Computed values

With SevenNet-l3i5 (machine-learned potential), we obtain for In4P2AsSb in Pmm2 a lowest zone-center optical phonon frequency (negative if imaginary) of 40.50 cm^-1. With MACE-MPA-0 (machine-learned potential), we obtain for NaCdSb in Pnma, #62 a lowest zone-center optical phonon frequency (negative if imaginary) of 38.12 cm^-1. Calculations on CdCl2 in R-3m, #166 (+1.5% shear strain between [0001] and [1-100]) with PBE+D3(BJ) yield a lowest zone-center optical phonon frequency (negative if imaginary) of 125.5 cm^-1. Calculations on cubic CsPbF3 in Pm-3m, #221 (+1% biaxial strain in the (001) plane) with MACE-MPA-0 (machine-learned potential) yield a lowest zone-center optical phonon frequency (negative if imaginary) of -35.65 cm^-1. With MACE-MPA-0 (machine-learned potential), we obtain for MgTiTa2O8 in P2, #3 a lowest zone-center optical phonon frequency (negative if imaginary) of 82.63 cm^-1. With r2SCAN, we obtain for YSc2N3 in C2/m (+1.5% biaxial strain in the (001) plane) a lowest zone-center optical phonon frequency (negative if imaginary) of 147.1 cm^-1. Calculations on MgZn5O6 in R3, #146 with MACE-MPA-0+D3(BJ) (machine-learned potential) yield a lowest zone-center optical phonon frequency (negative if imaginary) of 97.05 cm^-1. With SevenNet-0 (machine-learned potential), we obtain for CeCdCuO4 in I4mm, #107 a lowest zone-center optical phonon frequency (negative if imaginary) of 63.70 cm^-1. With MACE-MPA-0 (machine-learned potential), we obtain for NbMoV2O8 in Pmmm, #47 a lowest zone-center optical phonon frequency (negative if imaginary) of -210.5 cm^-1. With r2SCAN, we obtain for NiAs-type AlP a lowest zone-center optical phonon frequency (negative if imaginary) of 180.5 cm^-1. With LDA, we obtain for ordered Mg0.5Zn0.5Se in R-3m, #166 (at 1 GPa) (remark: doubtful) a lowest zone-center optical phonon frequency (negative if imaginary) of 49.77 cm^-1. Calculations on CdHgSTe in P3m1, #156 with PBE yield a lowest zone-center optical phonon frequency (negative if imaginary) of 21.27 cm^-1. With PET-OMAD-S (machine-learned potential), we obtain for Ga2B2N3P in Amm2, #38 a lowest zone-center optical phonon frequency (negative if imaginary) of -63.23 cm^-1. With MACE-MPA-0 (machine-learned potential), we obtain for PbSrTa2O6 in P4/mmm, #123 a lowest zone-center optical phonon frequency (negative if imaginary) of 53.48 cm^-1. With LDA, we obtain for MoP in P-6m2, #187 (at 2.5 GPa) a lowest zone-center optical phonon frequency (negative if imaginary) of 425.5 cm^-1. Calculations on GaPO4 in I-4, #82 with PBEsol yield a lowest zone-center optical phonon frequency (negative if imaginary) of 127.4 cm^-1. Calculations on ZnPdAl2 in Fm-3m, #225 with PET-OMAD-S (machine-learned potential) yield a lowest zone-center optical phonon frequency (negative if imaginary) of 65.29 cm^-1. With optB88-vdW, we obtain for Al2NP in P-6m2, #187 a lowest zone-center optical phonon frequency (negative if imaginary) of -269.4 cm^-1. Calculations on Sn6C5Ge in R3, #146 with PET-MAD-S 1.6 (machine-learned potential) yield a lowest zone-center optical phonon frequency (negative if imaginary) of 82.13 cm^-1. With PET-MAD-S 1.6 (machine-learned potential), we obtain for AgBeAs in P6_3/mmc, #194 a lowest zone-center optical phonon frequency (negative if imaginary) of -61.08 cm^-1. With PET-MAD-S 1.6 (machine-learned potential), we obtain for ordered In0.5Ga0.5Sb in P3m1, #156 (-3% biaxial strain in the (10-10) plane) a lowest zone-center optical phonon frequency (negative if imaginary) of 35.95 cm^-1. Calculations on TiSi in Cmmm, #65 with PBEsol yield a lowest zone-center optical phonon frequency (negative if imaginary) of 141.3 cm^-1. Calculations on Mg2Sn3O5 in R3m with SevenNet-0+D3(BJ) (machine-learned potential) yield a lowest zone-center optical phonon frequency (negative if imaginary) of -30.73 cm^-1. With LDA, we obtain for Ge2ZrTiO6 in P4/mmm, #123 a lowest zone-center optical phonon frequency (negative if imaginary) of -271.2 cm^-1.